Within PBEsol0, Ga3 In1 N4 in R3m (+2.25% shear deformation between [11̄00] and [112̄0]) (remark: without LO-TO splitting) is found to have a highest-frequency Γ mode without LO–TO splitting of 757 cm⁻¹.

Ag1 O6 Y3 in P2/m was studied in DFT (r2SCAN), where its atomic volume equals 13 Å^3/atom.

Mg1 O3 Pd1 in R3̄ was studied in DFT-PBEsol, where its heat of formation equals -1.4 eV atom⁻¹.

Cu1 Mg4 Pd1 in I422 was studied in DFT-PBEsol, where its heat of formation equals -0.3 eV atom⁻¹.

Within PET-OMat-S (machine-learned potential), Ag1 Al1 In2 in Amm2 is found to have an atomic volume of 23 Å^3/atom.

Within mBJ, Sr2AgP in R-3m is found to have an electron effective mass of 0.30 m0.

In2 S3 Y1 in P3̄m1 was studied in hybrid DFT (HSE06), where its elastic tensor component C33 equals 80.53 GPa, its elastic tensor component C44 equals 14.85 GPa, its ν_VRH equals 0.322, its polycrystalline longitudinal sound velocity equals 3.987 km/s, its aggregate shear-wave velocity VS equals 2.044 km/s and its Debye temperature from elastic constants equals 234.0 K.

Al1 Mg1 Pt1 Rh1 in F4̄3m was studied in HSEsol, where its electronic density of states near the Fermi level (within about 0.2 eV) equals 0.309 states/eV per atom and its average electron speed at the Fermi level equals 6.021 10⁵ m/s.

Within DFT (r2SCAN), PbB2SnO6 in R-3 (+3% uniaxial strain along [0001], other dimensions held) is found to have a ΔE vs. the undeformed cell of 3.980 meV atom⁻¹ and a σ (uniaxial, tension positive) of 3.450 GPa.

Al4N3As in Pmm2 was studied in hybrid DFT (HSE06), where its lowest q = 0 optical phonon frequency ν_opt (minus sign if imaginary) equals 129.9 cm⁻¹.

Within AM05, O4 Si1 Zn2 in I4̄2m is found to have an electron effective mass of 0.35 m0.

Within hybrid DFT (HSE06), Al1 O6 Sc1 W1 in P3̄1c is found to have a calculated density of 6.250 g/cm3, a mean distance to the closest neighbouring atom of 1.936 Å, a lattice parameter a of 5.042 Å, a lattice constant c of 8.492 Å and a mean bond length between the Al site and its 6 nearest neighbours of 1.964 Å.